Calculated properties

Q: What does r2SCAN+rVV10 give for the band of the antisymmetric Si-O stretch of O bonded to two Si (one mode per cell) at the reacting site before the step O-SiMe3* + SiH(NMe2)3 → O-SiH(NMe2)2* + SiMe3(NMe2) (earlier: SiMe3(NMe2) binds at O-H and loses NMe2 as HNMe2) on α-cristobalite SiO2(101) surface with 4.9 single silanol groups per nm² (1.6 nm² cell)?
A: The mean bond distance of the stretching bonds is 1.626 angstrom and the Cartesian interatomic force constant along the bond is 25.6 eV/Å².